compound  system  method  result
gaseous methyltrioxorhenium (ReO3Me)  C atom (bonded to 3 H and Re), gas phase, single molecule  r2SCAN on r2SCAN+rVV10 geometries  net Bader charge of the carbon atom in the ground state -0.37 e; Bader charge of C with the core hole (hole charge included) -1.17 e
Ir(CH2CHCH2)2(CH2CHCH)(ads) → Ir(CH2CHCH2)2(ads) + CH2CHCH(ads) on IrSi(011) with Si termination, axes b < a < c  -  RPBE//rev-vdW-DF2  transition-state energy relative to the adsorbed reactant 1.08 eV